DFT results

DFT-LDA run on WSTe (F-43m), Cl substituting for S, 1 in 16 (remark: doubtful: the cells may differ in a second way, such as a distortion that only some of them made, so their differences needn't come from the stated change) finished: density of states N(E) averaged over approximately E_F ± 0.4 eV = 0.645 states/eV per atom
AM05 run on K₄Ag₂SbBi (Amm2, No. 38), neutral V_Bi, 32-atom simulation cell (remark: doubtful: the moment doesn't fit the electron count, so bands are partly filled on this k-mesh) finished: theoretical maximum bandgap in the neighbourhood of the Fermi energy = 0.642 eV, theoretical occupied-unoccupied gap = 0.000 eV
GGA-PBEsol run on LiBa₃Ta₂O₉ (P3̄m1, No. 164), Zr_Ta, 1 out of 6 finished: density of states N(E) averaged over approximately E_F ± 0.4 eV = 0.700 states/eV per atom
r2SCAN+SOC run on In5PAs2Sb2 (Imm2) finished: ΔE_f = -0.31 eV per atom
r2SCAN+rVV10 run on scheelite-type ZrGeO₄, Fe_Ge, 1 out of 8 (remark: doubtful) finished: theoretical maximum bandgap in the neighbourhood of the Fermi energy = 1.141 eV
PET-OMAD-S (machine-learned potential) run on Y₂CuGa (P4/mmm, No. 123), Li_Ga, 1 out of 8 finished: substitution energy = 1.16 eV
r²SCAN run on YbNiAl(101̄0) surface (P6̄2m, No. 189), slab thickness = 11.4 Å (remark: doubtful) finished: density of states N(E) averaged over approximately E_F ± 0.2 eV = 1.721 states/eV per atom
r²SCAN run on TiPtAu (I4mm, No. 107) finished: density of states N(E) averaged over approximately E_F ± 0.4 eV = 0.420 states/eV per atom